First-principles data

We ran LDA on hexagonal W4C3Si [P63/mmc, no. 194] and found that its E_f is 0.1 eV atom⁻¹.
We ran AM05 on the (100) surface of BiVO4 [C2] (6.3 Å film) and found that its CBM depth below vacuum is 4.5 eV.
We ran r2SCAN+D3(BJ) on a (010)-oriented surface of monoclinic RbHS [P21/m, no. 11] (5.0 Å slab) and found that its ionization potential (IP) is 4.9 eV.
We ran GAM on tetragonal CaAg5In intermetallic [I-4m2, no. 119] and found that its density of states within about 0.4 eV of the Fermi energy is 0.386 states/eV per atom.
When a Ga_B center (next to 3 P and 1 Sb) in orthorhombic B3P2Sb [Imm2, no. 44] (1 out of 27) is calculated with r²SCAN, the energy of substitution is 1.0 eV.
We ran LDA on a two-dimensional (2D) nanosheet of rhombohedral strontium iodide (SrI2) [R-3m, no. 166] (1 monolayer) and found that its CBM depth below vacuum is 3.0 eV.
We ran rev-vdW-DF2 on a V_As⁰ center in Nowotny–Juza LiZnAs (48 atoms per supercell) (remark: doubtful) and found that its total magnetization of the cell is 0.331 Bohr magnetons and its maximum atom-resolved spin moment is 0.015 Bohr magnetons.
We ran GGA-PBEsol on a (110)-oriented surface of tetragonal Co4NiAl5 intermetallic [P4/mmm, no. 123] (4.0 Å slab) and found that its density of states within about 0.2 eV of the Fermi energy is 1.357 states/eV per atom.
We ran PBEsol+D3(BJ) on a (100)-oriented surface of tetragonal U2W intermetallic [I4/mmm, no. 139] (5.1 Å slab) and found that its density of states within about 0.2 eV of the Fermi energy is 2.991 states/eV per atom.
When triclinic molybdenum tungsten iron sulfide (MoW2FeS4) [P-1, no. 2] is calculated with HSE (remark: doubtful: it includes the strain energy of another functional's geometry), the mixing energy relative to Mo3FeS4 and W3FeS4 in the P-1 structure is -8.491 meV per atom.
When Pd3NiSb8 [R-3] is calculated with SevenNet-0 (machine-learned potential), the E_f is -0.3 eV atom⁻¹.
We ran MS0 on monoclinic Ga4Se3S2 [C2/m, no. 12] (remark: doubtful: it includes the strain energy of another functional's geometry) and found that its E_f is -0.4 eV atom⁻¹.
We ran OFR2 on Hf3Rh4In [R-3m] and found that its density of states within about 0.4 eV of the Fermi energy is 0.691 states/eV per atom.
When an Au_Ru center in cubic ruthenium iron iridium silicide (RuFeIrSi) [F-43m, no. 216] (doped with 12.5% gold) is calculated with PBEsol+DMFT, the largest local d moment surviving at long times in the paramagnet is 2.744 Bohr magnetons and the maximum equal-time d-shell moment is 2.906 Bohr magnetons.
When a two-dimensional (2D) nanosheet of hafnium titanium sulfide (Hf2TiS6) is calculated with HISS, the CBM depth below vacuum is 5.2 eV.
We ran sX-LDA on trigonal WSi2C3 [P3m1, no. 156] and found that its density of states within about 0.4 eV of the Fermi energy is 0.252 states/eV per atom.